rev-vdW-DF2 run on α-cristobalite SiO2(101) surface with 4.9 single silanol groups per nm², band of the Si-O stretch of OH bonded to Si (mixed with the motion of the slab's own bonds; the higher in wavenumber of 2 such; one mode per cell) at the reacting site before the step O-HfCl3* + O → O-HfOCl2* + Cl (earlier: HfCl4 binds at O-H and loses Cl as HCl), lateral cell size 1.6 nm² finished: mean length of the stretching bonds = 1.625 Å